{"compound": "NbAl3 (niobium trialuminide)", "space_group": "I4/mmm", "system": "D0₂₂ structure, uniaxial strain (not stress) normal to (001), lateral lattice constrained", "method": "RPBE", "remark": "not checked against measurements; in r2SCAN an instability sets in before the peak", "σ_ideal (uniaxial strain, first true-stress peak) [GPa]": 27.8, "engineering tensile strain at peak stress [%]": 24}
{"compound": "ZnO", "space_group": "P63mc", "system": "wurtzite structure, in uniaxial strain normal to (0001), lateral lattice held", "method": "HSE06 on r2SCAN geometries", "remark": "not checked against measurements", "ideal uniaxial strength at zero transverse strain (estimated at the strain where the r2SCAN stress peaks) [GPa]": 22.3}
{"compound": "PtAl2 (platinum dialuminide)", "space_group": "Fm-3m", "system": "fluorite-type structure, uniaxial strain normal to (100), lateral lattice fixed", "method": "DFT (r2SCAN)", "remark": "not checked against measurements; in r2SCAN an instability sets in before the peak", "σ_ideal (uniaxial strain, first true-stress peak) [GPa]": 32.2, "engineering tensile strain at peak stress [%]": 48, "ideal strength normalized by the longitudinal modulus": 0.169}